Calculated properties

CaCo2Ga9 (space group P6/mmm)
functional: r2SCAN
unscreened Drude plasma frequency ħω_p: 3.48 eV
smallest principal Drude plasma energy ħω_p: 3.27 eV
ħω of the lowest plasmon: 14.50 eV
fraction of incident sunlight absorbed by an opaque specimen: 42 %
luminous transmittance of a 10 nm thick film: 13 %
hyperbolic spectral bandwidth Δ(ħω): 0.00 eV